Simulation summary

clean (100)-oriented TiN surface, surface Ti atom (bonded to 5 N, and to Cl of the adsorbate; 0.1 Å below the adsorbate-free surface's top heavy atom; one of 3 alike) beside reacted Si(nPr)Cl3 (split into C3H7Cl2Si (on Ti) and Cl (on Ti)), coverage 0.86 per nm² | RPBE ΔSCF on r2SCAN+rVV10 geometries (remark: its lab check passed, but had no case like this; other products may be lower) | binding energy offset of the titanium 2p3/2 photoemission peak from the substrate's own peak 0.20 eV
hydroxylated anatase TiO2(001) surface (4.7 terminal OH/nm²), Ti atom (in Cl3Ti; bonded to 3 Cl, and to 2 O of the surface) of the adsorbed product of the step O-H* + TiCl4 → O-TiCl3* + HCl, coverage 0.78 per nm² | HSE06 ΔSCF on r2SCAN+rVV10 geometries (remark: its lab check passed, but had no case like this; the real surface's full reconstruction is left out; the product may have lower forms; less sure, as electrons probably drifted into a level that the hole pulls down; less sure for a transition metal in a compound) | binding energy offset of the titanium 2p3/2 photoemission peak from the substrate's own peak -0.32 eV
bare NiAl(110), Ti atom (bonded to 4 O, and to Ni of the surface) of intact adsorbed Ti(OMe)4, coverage 1.08 per nm² | r2SCAN ΔSCF on r2SCAN+rVV10 geometries (remark: not checked against measurements; less sure for a transition metal in a compound) | core-level Ti 2p3/2 binding-energy shift (relative to Ti bonded to 4 O in gaseous Ti(OMe)4, after adding the adsorbate-free surface's work function) -2.27 eV | initial-state part of the Ti 2p3/2 shift (relative to Ti bonded to 4 O in gaseous Ti(OMe)4, after adding the adsorbate-free surface's work function) 1.46 eV | final-state (screening) part of the Ti 2p3/2 shift (relative to Ti bonded to 4 O in gaseous Ti(OMe)4, after adding the adsorbate-free surface's work function) -3.73 eV
clean C54 TiSi2(001) surface, surface Ti atom (bonded to H and 8 Si; level with the adsorbate-free surface's top heavy atom) beside adsorbed atomic H, coverage 0.64 per nm² | RPBE ΔSCF on r2SCAN+rVV10 geometries (remark: its lab check passed, but had no case like this; the thin slab distorts; the surface is metastable, as it has a lower form) | binding energy offset of the titanium 2p3/2 photoemission peak from the substrate's own peak 0.47 eV